DFT results

| compound | method | PBEsol Reuss bulk modulus KR at 300 K [GPa] |
|---|---|---|
| B2 TaW | PBEsol, Reuss's bound at 300 K | 257 |